Simulation summary

The (0001) facet of InGaO$_3$ (space group R$\bar{3}$, rhombohedral) (18.8 Å thick layer) was studied in DFT (PBE) (remark: doubtful: it includes the strain energy of another functional's geometry), where its surface formation energy equals 1.1 J m⁻².
Within r2SCAN meta-GGA, the (110) facet of NiFe$_2$Ru (space group P4/mmm, tetragonal) (6.3 Å thick layer) (remark: doubtful: it includes the strain energy of another functional's geometry) is found to have a surface formation energy of 2.2 J m⁻².
The (110) facet of InN (space group F$\bar{4}$3m, cubic) (5.4 Å thick layer) was studied in PBE+rVV10L (remark: doubtful: it includes the strain energy of another functional's geometry), where its surface formation energy equals 1.5 J m⁻².
Within DFT (PBE), the (110) facet of Ta$_3$Hf$_2$C$_5$ (space group I4/mmm, tetragonal) (4.5 Å thick layer) is found to have a surface formation energy of 1.8 J m⁻².
Within DFT (PBEsol), the (11$\bar{2}$0) facet of ZnMnS$_2$ (space group P3m1, trigonal) (5.8 Å thick layer) (remark: not the ground state) is found to have a surface formation energy of 0.5 J m⁻².
The (100) surface of Hg2MgSeTe2 (space group I-4m2) (9.2 Å film) was studied in DFT (PBE), where its surface formation energy equals 0.2 J m⁻².
Within DFT (PBE), the (001) facet of monoclinic NbAlO$_4$ (18.7 Å thick layer) is found to have a surface formation energy of 0.7 J m⁻².
The (010) surface of Cd2HgS2Se (space group Cm) (4.1 Å film) was studied in r2SCAN meta-GGA, where its surface formation energy equals 0.3 J m⁻².